Calculated properties

Calculations on MgMn2S4 [Fd-3m] with r²SCAN+rVV10 yield a net moment of 0.74 μB per atom.